DFT results

* TaTe2 [R-3m], sheet, 1 layer: LDA work function Φ 4.67 eV